crystal, system, theory, remark, ΔBE(Mg 2p3/2) vs. the substrate peak [eV]
"hydroxylated MgO(111), with 13.1 bridging OH per nm²", "Mg atom (bonded to 3 O of the surface) of the adsorbed product of the step O-H* + O-Mg(C5H5)* → (O)2Mg* + CpH (earlier: MgCp2 binds at O-H and loses Cp as CpH), coverage 1.09 per nm²", PBEsol ΔSCF on r2SCAN+rVV10 geometries, "its lab check passed, but had no case like this; the product may have lower forms", 1.67